DFT results

* HfWO₄ (001) (P2₁, No. 4), 10.3 Å film: GGA-PBEsol average nearest-neighbour interatomic distance 2.005 Å, distance between the top and bottom atomic planes of the slab 9.363 Å, separation of the closest pair of atoms 1.913 Å
* CaPd₂Ge₂ (100) (I4/mmm, No. 139), 8.7 Å film: GGA-PBE average nearest-neighbour interatomic distance 2.608 Å, distance between the top and bottom atomic planes of the slab 6.941 Å, separation of the closest pair of atoms 2.471 Å
* ullmannite-type PdSbS (001), 9.4 Å film: GGA-PBE average nearest-neighbour interatomic distance 2.490 Å, distance between the top and bottom atomic planes of the slab 7.792 Å, separation of the closest pair of atoms 2.449 Å
* Ti₃Sn (001) (Cmcm, No. 63), 7.1 Å film: GGA-PBE average nearest-neighbour interatomic distance 2.823 Å, distance between the top and bottom atomic planes of the slab 5.279 Å, separation of the closest pair of atoms 2.763 Å
* InAlN₂, (010)-oriented slab, about 12 Å thick (on the ordered crystal's own axes), with Y for the outermost In: GGA-PBEsol average nearest-neighbour interatomic distance 1.962 Å, thickness d from the bottommost to the topmost atom 9.691 Å, nearest-neighbour distance from a substitution site to the rest of the slab 2.140 Å
* Bi₂Sb₂STe₅ (010) (Cm, No. 8), 8.5 Å film: GGA-PBEsol average nearest-neighbour interatomic distance 2.750 Å, distance between the top and bottom atomic planes of the slab 12.26 Å, separation of the closest pair of atoms 2.445 Å
* Ru₂CuAl₆ (100) (C2/m, No. 12), 4.2 Å film: r2SCAN meta-GGA average nearest-neighbour interatomic distance 2.560 Å, distance between the top and bottom atomic planes of the slab 2.715 Å, separation of the closest pair of atoms 2.550 Å
* PtIrSi₂ (100) (Pmn2₁, No. 31), 7.1 Å film: GGA-PBEsol average nearest-neighbour interatomic distance 2.341 Å, distance between the top and bottom atomic planes of the slab 5.223 Å, separation of the closest pair of atoms 2.301 Å